Simulation summary

Within r²SCAN+rVV10, a surface S atom (bonded to 3 O of the adsorbate; 1.1 Å above the adsorbate-free surface's top heavy atom) beside reacted O3 (split into 3 × O (on S and Zn)) on bare zinc-blende ZnS(110) (coverage 0.82 per nm²) (remark: other products may be lower) is found to have a shortest bond length S-O (to the adsorbate) of 1.51 Å and a longest bond length S-O (to the adsorbate) of 1.65 Å.